Q: What does RPBE//rev-vdW-DF2 give for the decomposition of surface-bound MoF6 to surface-bound MoF5 and F on Mo(321) with 10.8 coadsorbed O atoms per nm² (simulation cell of 1.11 nm² in the surface plane) (remark: the layer rearranges into a higher form than its reference, and a lower one may exist; it may split as it lands; further bonds break past the saddle)?
A: The activation barrier relative to the adsorbed reactant is 0.29 eV.

Q: What does r2SCAN+rVV10//rev-vdW-DF2 give for the reaction CH3OH* → CH3O* + H* on Ru(0001) precovered with 2.0 CH2CHCHCH2 per nm² (1.02 nm² cell) (remark: the same calculation in rev-vdW-DF2 missed its lab check on clean surfaces' barriers)?
A: The activation barrier relative to the adsorbed reactant is 0.54 eV and the transition-state energy relative to the separately adsorbed products is 1.19 eV.

Task: estimate the rev-vdW-DF2 result for the reaction Rh(EtCp)(chd)* → Rh(chd)* + (EtCp)* on Rh(211) precovered with 7.9 O per nm² (1.78 nm² cell, chd: 1,3-cyclohexadiene) (remark: this method missed its lab check on clean surfaces' barriers; the layer rearranges into a higher form than its reference, and a lower one may exist; an adsorbate's ring lies on the surface, and has nearly left its metal; a lower path may have been missed).
Answer: activation barrier relative to the adsorbed reactant 0.63 eV

Q: What does optB88-vdW//rev-vdW-DF2 give for SiHF2(ads) → SiF2(ads) + H(ads) on the Ir(100) surface (remark: the same calculation in rev-vdW-DF2 missed its lab check; the saddle is mainly another motion than the bond's breaking)?
A: The activation barrier relative to the adsorbed reactant is 0.02 eV.